Calculated properties

Crystal  Symmetry  System  Method  Remark  Result
monoclinic HfO2  P2_1/c, No. 14  Ti–Lu complex (Ti_Hf–Lu_Hf), charge +2, spin 3/2, about C1 symmetry, nucleus: O with 2 Hf at 2.12 to 2.23 Å and 1 Lu at 2.29 Å, 5.08 Å from the atom with the most spin  PBEsol on HSE06 geometries  -  ¹⁷O A_iso -6.44 MHz; electron–nuclear dipolar coupling constant T for ¹⁷O (A∥ = A_iso + 2T) -22.4 MHz; e²qQ/h for ¹⁷O -6.95 MHz; spin density integrated over the atom's Voronoi cell 0.501 electrons
corundum (Al2O3)  -  Mg–Cl complex (Mg_Al–Cl_O), charge +1, spin 1/2, about C1 symmetry, nucleus: O with 4 Al at 1.89 to 2.08 Å, 2.37 Å from the atom with the most spin  hybrid DFT (HSE06)  this charge is never the stable one  ¹⁷O A_iso -34.8 MHz; electron–nuclear dipolar coupling constant T for ¹⁷O (A∥ = A_iso + 2T) -42.3 MHz; e²qQ/h for ¹⁷O -2.47 MHz; EFG asymmetry parameter η 0.55; spin density integrated over the atom's Voronoi cell 0.248 electrons; atomic s spin population ρ_s (PAW sphere) 0.006 electrons